We ran r2SCAN+SOC on Br substituting for As in rock-salt InAs (Fm-3m) (1 in 16) (remark: doubtful) and found that its electronic DOS in a window of about ±0.4 eV centered on the Fermi energy is 0.455 states/eV per atom. When a neutral Ti-on-Zr antisite (next to 1 Ge and 4 Si) in Zr2Ti2GeSi (P4mm) (24-atom cell) is calculated with HSE06, the electronic DOS in a window of about ±0.4 eV centered on the Fermi energy is 0.639 states/eV per atom. When the point defect Re_Mo in MoNi2Si3 (R3m) (1 out of 4) is calculated with r2SCAN, the electronic DOS in a window of about ±0.4 eV centered on the Fermi energy is 0.467 states/eV per atom. When the point defect As_Si (next to 2 Co and 2 Ni) in Co3NiSi8 (P4/mmm) (1 out of 32) is calculated with HSE06, the electronic DOS in a window of about ±0.4 eV centered on the Fermi energy is 0.200 states/eV per atom.